Compound	System	Theory	Remark	Result
an adlayer of atomic Br on Mo(111)	1.2 nm² cell	r²SCAN+rVV10//rev-vdW-DF2	-	mean formation energy per adsorbate (10.0 per nm², against Br2(g)) -2.41 eV
the aqueous cleavage of the W-O bond of WO2(OH)-OWO2OH (a cluster model of WO3) by H2PO4⁻	3 further explicit waters, etchant at 1 mol/L, a path on which the metal first binds the new group	ωB97M-V/C-PCM//B3LYP-D4	this method missed its lab check; the metal has fewer neighbors than in many solids, so may react far more easily than its film; the metal may hold too few waters; ωB97M-V's barriers on metals are below measured ones; forms with a further bridge, which can be much lower, were left out	Gibbs energy barrier at 25 °C (largest rise from the reactants or any minimum reached first) 57.7 kJ/mol; log10 of the Eyring rate per bond in s⁻¹ (25 °C, 1 mol/L of etchant) 2.7
gas-phase TS for WCl$_{5}$ + Si(NH$_{2}$)$_{4}$ → W(NHSi(NH$_{2}$)$_{3}$)Cl$_{4}$ + HCl	doublet path, step 1 of 2; second reactant: a molecular model of an amino group; surface modeled: silicon nitride	ωB97X-V	another of the model's groups binds in the highest saddle, which may lie too low	magnitude of the imaginary frequency 54 cm-1; W-N distance (additional bond between the two reactants) 2.21 Å; W-N Mayer bond order (additional bond between the two reactants) 0.65; Cl-Si distance (additional bond between the two reactants) 3.24 Å; Cl-Si Mayer bond order (additional bond between the two reactants) 0.15; total Hirshfeld charge on the first reactant's atoms -0.39 e
amorphous Al2O3 with 7.2 OH per nm²	Mo(CO)6 adsorbed on a full inhibitor layer of HCOOH (bound by HCOOH + OH* → CHO2* + H2O; 4.5 per nm²), less one molecule per cell,, 1.11 nm² cell, gas at 10 Pa	transition-state theory on optB88-vdW//r²SCAN+rVV10	not checked against measurements; one patch of a glass that a learned potential made; the slab has a lower form; with estimated vibrations	log10 of the equilibrium fractional coverage by the intact molecule, ignoring reactions (250 °C) -5.6
WCl$_{6}$ on clean Cu(111)	undissociated, 1.14 molecules/nm²	r²SCAN+rVV10	-	net Bader charge on the adsorbate -0.94 e; work function change on adsorption 0.90 eV; magnitude of the adsorbate's Hirshfeld spin moment 1.43 μB
gaseous P(OH)	name: hydroxophosphorus	r²SCAN-D4//ωB97X-D3(BJ)	not checked against measurements	vertical ionization energy 8.78 eV; adiabatic ionization energy 8.59 eV; vertical electron affinity 0.39 eV; adiabatic electron affinity 0.52 eV; anion vertical detachment energy 0.63 eV
clean (110) surface of tungsten	inhibitor layer of thiophene (bound by thiophene → C4H4S*), inhibitor coverage 0.7 nm⁻² (molecules), 1.48 nm² cell	r²SCAN+rVV10	-	work function 4.47 eV
pristine (0001) facet of Ru	ordered monolayer of the thiol C11H24OS (R-SH → RS* + ½ H2, R = 11-hydroxyundecyl), 5.29 molecules per square nanometre, with 1 in the computational cell	BEEF-vdW on rev-vdW-DF2 geometries	not checked against measurements	reaction energy per molecule (from the uncoated surface and the gas, negative if favourable) -2.60 eV; work function of the uncoated surface 5.23 eV